Computed values

compound	case	theory	result
gaseous La(thd)3	thd: 2,2,6,6-tetramethyl-3,5-heptanedionato	PBE0-D3(BJ)	La-L bond length (L bound through O) 2.387 Å; intrinsic atomic orbital charge on the central La 1.37 e; Bader charge of the central La atom 2.32 e
gaseous InMe(NEt2)⁺	singlet, cation of: (diethylamido)(methyl)indium	ωB97X-D3(BJ)	Hirshfeld charge on In 0.81 e; total Hirshfeld charge of the methyl group 0.03 e; Hirshfeld partial charge on the diethylamino group 0.16 e